Calculated properties

At the DFT-r2SCAN level, an O atom (bonded to 2 In and 1 Zn; 3.46 Å from the defect) at an O vacancy (charge +2; the missing O was bonded to 2 Ga and 1 Zn; nearest metals Zn at 2.3 Å, Ga at 2.5 Å, Ga at 2.7 Å, In at 3.3 Å and Ga at 3.8 Å) in amorphous InGaZnO4 with a low mass density of 5.24 g cm⁻³ (remark: such values missed their lab check; a learned potential made the glass; includes a lasting rearrangement of the glass) shows an oxygen-17 quadrupolar coupling C_Q of 3.85 MHz and an asymmetry parameter η of the electric field gradient tensor of 0.66.
At the HSE06 on r2SCAN geometries level, an O atom (bonded to 1 Ga and 3 Zn; 3.18 Å from the defect) at an O vacancy (charge 0; the missing O was bonded to 1 In and 3 Zn; nearest metals Zn at 1.5 Å, Zn at 1.7 Å, Zn at 1.8 Å, In at 2.3 Å and Zn at 3.3 Å) in amorphous indium gallium zinc oxide with an atomic ratio of In:Ga:Zn = 1:1:4 (remark: such values missed their lab check; a learned potential made the glass) shows an oxygen-17 quadrupolar coupling C_Q of 2.63 MHz.
According to LAK on r2SCAN geometries, an O atom (bonded to 4 In; to 3 In and 1 Ga without the defect; 3.07 Å from the defect) at an O vacancy holding one H (charge -1; as H on metal; the missing O was bonded to 4 In; nearest metals Ga at 1.6 Å, In at 2.2 Å, In at 2.3 Å, In at 2.6 Å and In at 3.7 Å) in amorphous In-Ga oxide (In:Ga = 3:1) (remark: such values missed their lab check; a learned potential made the glass; it may ionize in a larger cell; metals trap two of the electrons, and in HSE06 such forms are almost never as stable as charge +1; the sign means little, as η is near 1) has an oxygen-17 quadrupolar coupling C_Q of 2.82 MHz.
According to DFT-r2SCAN, an O atom (bonded to 3 In; 3.94 Å from the defect) at an O vacancy (charge +2; the missing O was bonded to 2 In and 2 Zn; nearest metals In at 2.0 Å, Zn at 2.3 Å, Zn at 2.3 Å, In at 3.0 Å and Zn at 3.4 Å) in amorphous indium gallium zinc oxide with an atomic ratio of In:Ga:Zn = 3:1:1 (remark: such values missed their lab check; a learned potential made the glass; includes a lasting rearrangement of the glass) has an oxygen-17 quadrupolar coupling C_Q of 4.44 MHz and an asymmetry parameter η of the electric field gradient tensor of 0.66.
At the LAK on r2SCAN geometries level, an O atom (bonded to 1 Ga and 3 Zn; 3.15 Å from the defect) at interstitial H (charge -1; as a hydroxyl; nearest metals Ga at 2.5 Å, In at 2.8 Å, Zn at 2.8 Å, Zn at 3.2 Å and Ga at 3.3 Å) in amorphous In-Ga-Zn oxide (In:Ga:Zn = 3:1:2) (remark: such values missed their lab check; a learned potential made the glass; it may ionize in a larger cell; metals trap two of the electrons, and in HSE06 such forms are almost never as stable as charge +1) shows an oxygen-17 quadrupolar coupling C_Q of -1.14 MHz.
At the r2SCAN with semicore states level, an O atom (bonded to 2 In and 1 Ga at 1.82 to 2.08 Å) in amorphous In-Ga-Zn oxide (In:Ga:Zn = 1:2:1) (defect-free, quenched sample 3) (remark: such values missed their lab check; a learned potential made the glass) shows an oxygen-17 quadrupolar coupling C_Q of 4.92 MHz.
At the HSE06 on r2SCAN geometries level, an O atom (bonded to 2 In and 2 Zn; 3.12 Å from the defect) at an O vacancy holding one H (charge -1; as H on metal; the missing O was bonded to 1 In and 3 Zn; nearest metals Zn at 1.5 Å, Zn at 1.8 Å, In at 2.0 Å, Zn at 2.5 Å and Zn at 3.1 Å) in amorphous InZnO_x (In/Zn = 1/3) (remark: such values missed their lab check; a learned potential made the glass; it may ionize in a larger cell; metals trap two of the electrons, and in HSE06 such forms are almost never as stable as charge +1) shows an oxygen-17 quadrupolar coupling C_Q of 1.89 MHz.